DFT results

Crystal	Symmetry	System	Theory	Remark	N↑ − N↓ in the atom's Voronoi cell [electrons]
o-hafnium oxide	Pca2_1	nitrogen on the oxygen site neighboring nitrogen on the oxygen site, charge +1, spin 1/2, on the O site with 3 Hf at a mean 2.10 Å and the O site with 3 Hf at a mean 2.10 Å, about C1 symmetry, nucleus: Hf with 5 O at 2.03 to 2.19 Å and 2 N at 2.05 to 2.19 Å, 2.05 Å from the atom with the most spin	DD-PBE0 on HSE06 geometries	the electron may be partly the host's own	-0.002